{"formula": "Li2Lu4O7", "sg": "C2/c, no. 15", "xc": "DFT (r2SCAN)", "calculated band gap [eV]": 4.7}
{"formula": "WTcCl6", "sg": "C2, no. 5", "xc": "r²SCAN+U+rVV10", "calculated band gap [eV]": 0.7}
{"formula": "NeCs2SiF6", "sg": "Fm-3m, no. 225", "xc": "r²SCAN0", "calculated band gap [eV]": 10.9}
{"formula": "K2PdAs2", "sg": "Cmcm, no. 63", "xc": "DFT (r2SCAN)", "calculated band gap [eV]": 0.0}